Calculated properties

Formula, Symmetry, Case, Theory, Remark, Result
Hf2ZrCr2N5, No. 166, -, r2SCAN, -, D(E) averaged from about 0.4 eV below to about 0.4 eV above E_F 0.274 states/eV per atom; degree of spin polarisation around E_F 1.44 %; largest local spin magnetic moment μ_spin 2.566 Bohr magnetons
MgScPt4Si2, Amm2, "Au substituting for Pt (site 2 of 2), 1 in 12", MS0, -, D(E) averaged from about 0.4 eV below to about 0.4 eV above E_F 0.271 states/eV per atom
BaIr, No. 194, "neutral barium-site vacancy, supercell size: 32 atoms", PBEsol, doubtful, D(E) averaged from about 0.4 eV below to about 0.4 eV above E_F 0.639 states/eV per atom
Nb2Ru6B, No. 225, "tungsten replacing niobium, 1 in every 8 substituted", PBEsol, "doubtful: the average over energy may be far from the value at the Fermi level itself, and can even change the other way", D(E) averaged from about 0.4 eV below to about 0.4 eV above E_F 0.685 states/eV per atom
Ba2RhIr3Sn4, No. 115, -, r2SCAN, -, D(E) averaged from about 0.4 eV below to about 0.4 eV above E_F 0.608 states/eV per atom
AgCu2SbSe4, No. 121, -, HISS, -, D(E) averaged from about 0.4 eV below to about 0.4 eV above E_F 0.013 states/eV per atom
Ti4BiN2S, No. 187, -, LAK, -, D(E) averaged from about 0.4 eV below to about 0.4 eV above E_F 0.491 states/eV per atom
Ti2GaN, P63/mmc, "W substituting for Ti, 1 in 16", vdW-DF-cx, -, D(E) averaged from about 0.4 eV below to about 0.4 eV above E_F 0.442 states/eV per atom
La2Ni3Ga2, P21/m, "neutral Ni vacancy (6-fold site), 28-atom cell", HISS, -, D(E) averaged from about 0.4 eV below to about 0.4 eV above E_F 0.429 states/eV per atom
LaNiAgSi2, P4/nmm, "neutral La vacancy, 30-atom cell", WC, -, D(E) averaged from about 0.4 eV below to about 0.4 eV above E_F 0.457 states/eV per atom
Y2Ir3PtSi4, No. 115, -, PBEsol, -, D(E) averaged from about 0.4 eV below to about 0.4 eV above E_F 0.460 states/eV per atom
Sr4Au3Bi, No. 139, "silver replacing gold (site 1 of 2), 1 in every 15 substituted", optB88-vdW, -, D(E) averaged from about 0.4 eV below to about 0.4 eV above E_F 0.500 states/eV per atom
Mo2C, P-31m, "Mg substituting for Mo, 1 in 18", BEEF-vdW, -, D(E) averaged from about 0.4 eV below to about 0.4 eV above E_F 0.592 states/eV per atom
Hf9In2Al, No. 123, "neutral indium-site vacancy, supercell size: 24 atoms", PBEsol, -, D(E) averaged from about 0.4 eV below to about 0.4 eV above E_F 0.875 states/eV per atom
Si4CGe3, No. 115, "neutral germanium-site vacancy (site 1 of 2), supercell size: 64 atoms", optPBE-vdW, -, D(E) averaged from about 0.4 eV below to about 0.4 eV above E_F 0.093 states/eV per atom
Ti5TaIr2, No. 115, "neutral titanium-site vacancy (site 1 of 2), supercell size: 32 atoms", optB86b-vdW, -, D(E) averaged from about 0.4 eV below to about 0.4 eV above E_F 1.199 states/eV per atom